DFT results

Formula, Space group, Case, Method, Remark, Result
Sr2Ni4GeP3, Amm2, -, r2SCAN, -, volume 16.9 Å³/atom
GeC, R3m, -, HSE06, -, calculated band gap 2.89 eV
Ru2CuAl, P4/mmm, -, rSCAN, doubtful, mean Fermi velocity 3.952 10⁵ m/s
MnPbTeO6, P312, -, PET-OMat-S (machine-learned potential), not the ground state, lowest optical phonon at the zone centre (negative if imaginary) 74.72 cm⁻¹
HP1-SiS2, P2_1/c, -, LDA, -, calculated smallest direct gap 3.234 eV
Ca2HfS2Se2, I4/mmm, -, N12-SX, -, calculated band gap 0.89 eV
PdNi7Si8, Cm, +1% biaxial strain in the (010) plane, r2SCAN, -, calculated band gap 0.00 eV
C4H11NO2S, Pmn2_1, -, rVV10, -, calculated band gap 5.74 eV
Pt4MgGa5, Cm, -, PBEsol, -, volume 16.4 Å³/atom
UFeGa, P-62m, -, LDA, -, calculated band gap 0.00 eV
Mg2MnSe3, Imm2, spins parallel, r2SCAN, -, calculated band gap 2.15 eV
Ge5SiC4, R3m, -, vdW-DF-cx, -, density of states within about 0.2 eV of the Fermi level 0.284 states/eV per atom